Calculated properties

| compound | symmetry | case | method | remark | result |
|---|---|---|---|---|---|
| KLaHf2O6 | Amm2 | - | MACE-MPA-0 (machine-learned potential) | - | volume 14.1 Å^3/atom |
| PbMg3Se2Te2 | Cm | - | PW91 | - | effective mass of electrons 0.26 m_e |
| Y6ScInN8 | R-3m | - | DFT-PBE | - | direction-averaged hole mass m_h (harmonic mean) 0.646 m_e |
| BaMnSb2 | I4/mmm | +3.6% shear, axes [110] and [001] | SevenNet-l3i5 (machine-learned potential) | not the ground state | strain energy 2.060 meV/atom; shear stress σ_s 0.592 GPa |